Simulation summary

perovskite CaTiO3 with 2 Nb for Ti and 1 Ca vacancy in 8 formula units, lowest arrangement found, stress-free, space group P1, pseudocubic axes a ≤ b ≤ c | LDA (remark: not checked against measurements; the perovskite cell's tilts and polarity may come from its cation order) | average M–X–M angle between connected octahedra: 153.1 degrees | maximum lattice angle deviation from 90°: 1.3 degrees
perovskite-phase SrTiO3 with Ca occupying 1 of the Sr sites in 8 formula units, zero stress, P1, pseudocubic a ≤ b ≤ c | r2SCAN+rVV10 (remark: not checked against measurements; the perovskite cell's tilts and polarity may come from its cation order) | average M–X–M angle between connected octahedra: 169.6 degrees
perovskite CaTiO3 with 1 Ca vacancy and 1 O vacancy in 8 formula units, lowest arrangement found, stress-free, space group P1, pseudocubic axes a ≤ b ≤ c | r2SCAN+rVV10 (remark: not checked against measurements; the perovskite cell's tilts and polarity may come from its cation order; functionals give different space groups) | average M–X–M angle between connected octahedra: 154.9 degrees | maximum lattice angle deviation from 90°: 1.0 degrees